r²SCAN+rVV10 gives Ge2TeSe (R-3m) a density of 6.08 g/cm^3, a formation energy with respect to competing phases of 74 meV/atom and a cohesive energy Ec of 3.41 eV atom⁻¹.
r²SCAN predicts that TlAsO2 (Cc) has a density of 6.62 g/cm^3, a formation energy with respect to competing phases of -6 meV/atom and a cohesive energy Ec of 3.81 eV atom⁻¹.
r²SCAN+U predicts that barium vanadium oxide (BaV3O8) (#11) has a density of 4.29 g/cm^3 and a formation energy with respect to competing phases of -16 meV/atom.
r²SCAN predicts that hafnium zirconium nitride (Hf3ZrN) (#12) has a density of 11.34 g/cm^3, a formation energy with respect to competing phases of 6 meV/atom, a cohesive energy Ec of 6.75 eV atom⁻¹ and a total density of states (TDOS) at EF of 0.44 per eV per atom.